Calculated properties

Calculations on the band of the Si-O stretch of OH bonded to Ru and Si (mixed with the Si-O stretch of OH bonded to Si; one mode per cell) at the reacting site before the step O-H* + O-Ru(C5H5)* → (O)2Ru* + CpH (earlier: RuCp2 binds at O-H and loses Cp as CpH) on amorphous SiO2 with 4.1 OH/nm² (cell area 1.5 nm²) with DFT (PBEsol) (remark: not checked against measurements; one small patch, and a learned potential made the glass; rough, from few k-points) yield an IR intensity per cell summed over both in-plane directions of 300 km/mol.
With DFT (r2SCAN), we obtain for a gold interstitial defect in W2C in P-31m (remark: not checked against measurements) a solution energy of Au relative to bulk Au of 6.03 eV.